{"compound": "AuAg3 (0001) surface", "space_group": "P63/mmc", "system": "7.1 Å film", "method": "GGA-PBEsol", "surface energy σ [J m-2]": 1.0}
{"compound": "LaSbTe", "space_group": "P4/nmm", "system": "(100) surface, 8.7 Å film", "method": "MS2", "remark": "doubtful: it includes the strain energy of another functional's geometry", "surface energy σ [J m-2]": 0.8}
{"compound": "Mn2AlSb (001) surface", "space_group": "P21", "system": "4.9 Å film", "method": "revPBE", "remark": "doubtful: it includes the strain energy of another functional's geometry", "surface energy σ [J m-2]": 0.8}
{"compound": "α-quartz GeO2 (0001) surface", "system": "9.6 Å film", "method": "DFT-LDA", "remark": "doubtful: it includes the strain energy of another functional's geometry", "surface energy σ [J m-2]": 0.5}